Calculated properties

TiNbCoNiSi2 (Pmc21); r²SCAN; shear modulus 127 GPa; tensile modulus 316 GPa
Ba3CaTi4O12 (Im-3m); r²SCAN; shear modulus 112 GPa; tensile modulus 279 GPa
Mn2FeGaAl2 (Pmmm); r²SCAN; shear modulus 78 GPa; tensile modulus 190 GPa
triclinic SrLa₅ZnW₂O₁₃Cl₅ (P1̄); r²SCAN+rVV10; shear modulus 49 GPa; tensile modulus 125 GPa
rhombohedral Ti₄Ge₃N₈ (R3̄m); r²SCAN; shear modulus 86.6 GPa; tensile modulus 209 GPa
Li7Nb9O18 (Cm); r²SCAN; shear modulus 54 GPa; tensile modulus 141 GPa
monoclinic HfSi₃S₈ (P2₁); r²SCAN+rVV10; shear modulus 13 GPa; tensile modulus 32 GPa
tetragonal KNaCaY₂ZrSb₂SeCl₂ (P4/nmm); LDA; shear modulus 24 GPa; tensile modulus 62 GPa